First-principles data

r2SCAN on HSE06 geometries run on HfO2 (Pca21), Si on Hf's site next to interstitial H, charge 0, spin 1/2, about C1 symmetry, nucleus: Hf with 7 O at 2.09 to 2.28 Å, 3.29 Å from the atom with the most spin (remark: this charge is never the stable one; the electron may be partly the host's own; the isotropic part lacks core polarization) finished: isotropic ¹⁷⁷Hf hyperfine coupling a = 7.30 MHz, axial ¹⁷⁷Hf hyperfine coupling b (A∥ = a + 2b) = 0.62 MHz